First-principles data

* double perovskite Ca₂NiO₆W: r2SCAN+U mean Bader charge (Ca) 1.61 e, mean Bader charge (Ni) 1.37 e, mean Bader charge (W) 3.17 e, mean Bader charge (O) -1.29 e
* Ba₃GaInSn₂ (#44): r2SCAN meta-GGA (remark: metallic, and in good metals electrons carry most of the heat) bulk over shear modulus 1.55, longitudinal sound speed 3.35 km/s, transverse sound speed 1.97 km/s, mean sound speed 2.19 km/s, Debye temperature 196 K, minimum lattice thermal conductivity 0.37 W/(m K)
* AsBr₆Fr₂Na (#225): r2SCAN+rVV10 formation energy -1.39 eV/atom
* CoFeAlO4 (P41): r2SCAN+U electrons per atom (filled shells, O 2p) 5.2, band centre from the valence band top (filled shells, O 2p) -3.54 eV
* BaCoO₇P₂ (#2): r2SCAN+U mean Bader charge (Ba) 1.71 e, mean Bader charge (Co) 1.47 e, mean Bader charge (P) 3.87 e, mean Bader charge (O) -1.56 e
* Al₁₁Y₃ (#71): r2SCAN meta-GGA nearest neighbours (Al–Al) 2.58 Å, nearest neighbours (Y–Al) 3.12 Å
* Y2MgCoC (P4/mmm): r2SCAN meta-GGA absorption of a small sphere in water (400 to 700 nm) 16 μm²/μm³, absorption of a small sphere in water (700 to 1350 nm) 7.2 μm²/μm³
* Ir₃Sc₂Si₄Zn (#115): r2SCAN meta-GGA volume 15.8 Å³/atom
* LaZn3Ge (Cmcm): r2SCAN meta-GGA reflectance (450 nm) 53 %, reflectance (550 nm) 52 %, reflectance (633 nm) 53 %, reflectance (650 nm) 53 %
* Li2NpF8 (I4/mmm): r2SCAN+U nearest neighbours (Np–F) 2.11 Å, nearest neighbours (Li–F) 2.23 Å
* AlCdGd₃S₇ (#173): r2SCAN meta-GGA nearest neighbours (Al–S) 2.25 Å, nearest neighbours (Cd–S) 2.62 Å, nearest neighbours (Gd–S) 2.78 Å
* NPtTaV₂ (#123): r2SCAN meta-GGA unscreened plasma energy of free electrons 3.69 eV, lowest plasmon 14.02 eV, sunlight absorbed by an opaque piece 45 %, daylight through a 10 nm film 17 %, mean interband ε2 from 800 to 2500 nm 30
* AgMnP2O7 (P21/c): r2SCAN+U calculated band gap 1.25 eV
* ZrSe2IBr (P-1): HSE06 hybrid DFT calculated band gap 1.93 eV
* AuLa₆Zn (#139): r2SCAN meta-GGA mean Bader charge (La) 0.49 e, mean Bader charge (Au) -1.76 e, mean Bader charge (Zn) -1.19 e
* BiIn (#87): r2SCAN+rVV10 formation energy 0.03 eV/atom
* Fe₅K₁₇O₁₆ (#8): r2SCAN+U mean Bader charge (K) 0.81 e, mean Bader charge (Fe) 1.68 e, mean Bader charge (O) -1.39 e
* AgF₆Mg (#163): r2SCAN shifted to the HSE06 gap refractive index at long wavelengths 1.96, electronic permittivity 3.84, refractive index at 589 nm 2.24, birefringence at long wavelengths 0.068, birefringence at 589 nm 0.234, onset of direct absorption at 1 per μm 2.14 eV
* B₄Ca₂Co₃Ir₂ (#69): r2SCAN meta-GGA resistivity times mean free path along worst axis 21.5 ×10⁻¹⁶ Ω m²
* Sb₂Si₂TaTi (#99), 121Sb Mössbauer spectrum: r2SCAN meta-GGA mean isomer shift against InSb 0.39 mm/s
* Ba(VO)2(HSeO3)2(SeO3)2 (P21/c): r2SCAN+U effective density of valence states at 300 K 2.7e+20 per cm³, distance to the next valence band of its spin 0.00 eV, distance to the valence top of the other spin 1.47 eV
* Ag₂F₈HgTl (#22): r2SCAN meta-GGA electron density of states mass 14 m_e, effective density of conduction states at 300 K 1.3e+21 per cm³, distance to the next conduction band of its spin 0.03 eV, hole mass 44 m_e, hole density of states mass 18 m_e, effective density of valence states at 300 K 2e+21 per cm³
* Al₇Co₅Sc₆ (#193): r2SCAN meta-GGA states at the Fermi level 0.63 per eV per atom
* Mg₂SiTe₄ (#121): r2SCAN+rVV10 formation energy -0.59 eV/atom
* BaCuGe₂SiSr (#69): r2SCAN meta-GGA formation energy -0.56 eV/atom
* MgNiAl (Imma): r2SCAN meta-GGA formation energy -0.38 eV/atom
* PSbSr₂Zn (#11), 121Sb Mössbauer spectrum: r2SCAN+rVV10 isomer shift against InSb (Sb) 1.13 mm/s, quadrupole coupling (Sb) -3.15 mm/s, field gradient Vzz (Sb) 7.19 ×10²¹ V/m², field gradient's asymmetry (Sb) 0.71
* ZrIn5 (P4/mmm): r2SCAN meta-GGA plasma frequency 5.39 eV, rms Fermi velocity 7.58 ×10⁵ m/s, resistivity times mean free path 13.5 ×10⁻¹⁶ Ω m², lowest plasma frequency 4.81 eV, highest plasma frequency 5.66 eV, resistivity times mean free path along best axis 12.5 ×10⁻¹⁶ Ω m²
* RbTl2CrBr6 (R-3): r2SCAN+U+rVV10 magnetisation 0.10 T
* S₄Se₂VW₂ (#156): HSE06 hybrid DFT calculated band gap 0.70 eV
* LaRu2RhGa4 (R-3m): r2SCAN meta-GGA interband ε2 (3 eV) 13, interband ε2 (5 eV) 6.9
* As₂BaBiPd₄ (#123): r2SCAN meta-GGA mean Bader basin volume (Ba) 27.2 Å³, mean Bader basin volume (Pd) 20.4 Å³, mean Bader basin volume (Bi) 22.9 Å³, mean Bader basin volume (As) 23.5 Å³